{"compound": "monoclinic InGaAl₂N₄", "space_group": "Pm", "system": "+2.4% biaxial strain parallel to (010)", "method": "PBEsol", "lattice constant a [Å]": 5.379, "lattice constant b [Å]": 3.172, "lattice constant c [Å]": 5.751, "density [g/cm³]": 4.984, "mean distance to the nearest neighbour [Å]": 1.949, "shortest distance from N to its first shell of neighbours [Å]": 1.890}